First-principles data

When the (100) surface of PtNiAl2 (space group P21) (14.2 Å film) is calculated with PBEsol, the density of states within about 0.2 eV of the Fermi level is 0.293 states/eV per atom.
We ran optB86b-vdW on B2 ScCu (space group No. 221) and found that its density of states within about 0.2 eV of the Fermi level is 0.697 states/eV per atom and its mean Fermi velocity is 4.781 10⁵ m/s.